DFT results

With r2SCAN+U, we obtain for RbMnCl3·2H2O [P-1, #2] an energy of formation of -1.47 eV/atom.
With r2SCAN meta-GGA, we obtain for Nb5Te4 [I4/m, #87] an energy of formation of -0.44 eV/atom.
Calculations on ZnMg5N4 [Pmmn, #59] with r2SCAN meta-GGA yield an energy of formation of -0.70 eV/atom.
Calculations on Ni2As2O7 [P1, #1] with r2SCAN+U yield an energy of formation of -1.39 eV/atom.